DFT results

| Formula | System | Theory | Seebeck coefficient α for a doping density of 1e+18/cm³ at 600 K [μV/K] | Seebeck coefficient α for a doping density of 1e+19/cm³ at 600 K [μV/K] | Seebeck coefficient α for a doping density of 1e+20/cm³ at 600 K [μV/K] | Seebeck coefficient α for a doping density of 1e+21/cm³ at 600 K [μV/K] |
|---|---|---|---|---|---|---|
| thoreaulite (SnTa₂O₆) | holes | HSE06 + SOC | 638 | 440 | 245 | 79 |